DFT results

DFT-PBEsol run on AlFeO3 (aluminum iron oxide) [Amm2] (remark: not the ground state) finished: DOS near E_F (about ±0.2 eV) = 0.489 states/eV per atom, spin polarization near E_F = -64.19 %, largest atomic spin magnetic moment = 2.769 Bohr magnetons